Computed values

* bare monoclinic HfO2(-111), surface Hf atom (bonded to 6 O, and to Cl of the adsorbate; 1.3 Å below the adsorbate-free surface's top heavy atom; one of 2 alike) beside reacted SiH3Cl (split into SiH3 (on O) and Cl (on Hf)), coverage 0.76 per nm²: r2SCAN ΔSCF on r2SCAN+rVV10 geometries (remark: its lab check passed, but had no case like this; other products may be lower; less sure for a transition metal in a compound) Hf 4f7/2 BE shift from the substrate signal 0.15 eV, Hf 4f7/2 BE shift from the substrate line (initial-state part only) 0.11 eV, final-state component of the Hf 4f7/2 CLS (referenced to the substrate line) 0.04 eV